Computed values

In3Al2Sb5 (Cm), neutral Al vacancy, 30-atom cell, from the pure elements by PBEsol (remark: doubtful) => formation energy 2.10 eV
Rh6CuAl5 (Cmmm) by PET-MAD-S 1.6 (machine-learned potential) => formation energy -1.01 eV/atom
hcp Co (0001) (No. 194), 17.9 Å thick film by HSE06 (remark: doubtful: the cells may be in different spin or electronic states, so their differences needn't come from the stated change) => density of states within about 0.2 eV of the Fermi level 0.278 states/eV per atom, spin polarisation near the Fermi level -21.03 %, largest spin moment on one atom 2.097 μB
TaAs2 (No. 12), Zr at the Ta position, x_Zr = 6.25% by PBEsol => computed gap between filled and empty levels 0.000 eV
Y2Pt4InGe3 (C222), Si substituting for Ge (8-fold site), 1 in 9 by r2SCAN => density of states within about 0.4 eV of the Fermi level 0.501 states/eV per atom
CuCdAlS3 (No. 8) by PBEsol => elastic Debye temperature 315.9 K
Mn3Cr3Fe5Si5 (No. 160) by PBEsol (remark: doubtful) => Poisson's ratio (Hill average) 0.306, longitudinal speed of sound in a polycrystal 7.133 km/s, transverse speed of sound in a polycrystal 3.771 km/s, elastic Debye temperature 567.9 K
WB2 (R-3m), Ti substituting for W, 12.5% Ti by r2SCAN => density of states within about 0.4 eV of the Fermi level 0.256 states/eV per atom